Computed values

formula; symmetry; system; theory; remark; result
dizirconium silicide; I4/mcm; aluminum-for-zirconium substitution, 1/16 substitution; MS1; doubtful: it includes the strain energy of another functional's geometry; substitution energy 1.30 eV
IrAsTe; Pmn2_1; (100)-oriented surface, film thickness 13.8 Å; DFT-r2SCAN; -; "mean distance to the nearest neighbour 2.481 Å; distance between the film's outermost nuclei 12.24 Å; shortest distance between two atoms 2.353 Å"
TlPdF3 (thallium palladium fluoride); Pm-3m; mercury-for-thallium substitution, 1/8 substitution; PBEsol+DMFT; -; "largest lasting moment of a d shell in the paramagnet 1.813 μB; largest instantaneous moment of a d shell 1.861 μB"
Sr2Zn3O5 (strontium zinc oxide); Immm; -; rigid-ion Morse (force field); -; bulk modulus 113 GPa
CaZn3Ga; I4mm; -; SCAN+rVV10; -; density of states within about 0.2 eV of the Fermi level 0.384 states/eV per atom
CaLa2Te3 (calcium lanthanum telluride); P-3m1; -; DFT-PBEsol; -; "density of states within about 0.2 eV of the Fermi level 0.492 states/eV per atom; shear modulus (Hill average) 24.82 GPa; Young's modulus (Hill average) 64.22 GPa; elastic constant C11 82.70 GPa; elastic constant C12 28.35 GPa; elastic constant C13 43.64 GPa"
Ca3Ga2Ge4 (calcium gallium germanide); C2/m; -; PET-MAD-S 1.6 (machine-learned potential); -; bulk modulus 52 GPa
Ge7C; Pmm2; aluminum-for-germanium substitution (site 1 of 5), 1/56 substitution; BEEF-vdW; -; density of states within about 0.4 eV of the Fermi level 0.089 states/eV per atom
Gd2Nb2PO7; P1; pair in the far arrangement; DFT-PBEsol; -; "calculated widest gap near the Fermi level 1.199 eV; calculated gap between filled and empty levels 1.199 eV"
Mn2AlSi (manganese aluminum silicide); I4/mmm; (100)-oriented surface, film thickness 3.7 Å; DFT-PBEsol; doubtful; "density of states within about 0.2 eV of the Fermi level 0.503 states/eV per atom; spin polarisation near the Fermi level 30.86 %"
In4AlPSb4; R3m; neutral antimony monovacancy (site 3 of 4), 30-atom simulation cell, with respect to the elemental phases; DFT-r2SCAN; -; formation energy 2.33 eV
Fe3Ni5 intermetallic; R3m; (11-20)-oriented surface, film thickness 6.2 Å; DFT-r2SCAN; -; work function 4.13 eV